1. hexagonal RbIBr2 (P63/mmc): PBEsol mean electronic relative permittivity 2.839, long-wavelength refractive index (mean over directions) 1.685, birefringence (extraordinary less ordinary index) 0.596
2. Sr2CaSnTe2Se2 (P2/m), +2.4% shear strain between [001] and [010]: PBEsol mean electronic relative permittivity 7.936, long-wavelength refractive index (mean over directions) 2.817
3. Ga4AlP3As2 (R3m), +3% biaxial strain in the (10-10) plane: r²SCAN (remark: doubtful) mean electronic relative permittivity 10.02, long-wavelength refractive index (mean over directions) 3.165
4. cubic mercury zinc selenide HgZn3Se4 (P-43m): r²SCAN (remark: doubtful: two programs disagree under PBEsol) mean electronic relative permittivity 7.446, long-wavelength refractive index (mean over directions) 2.729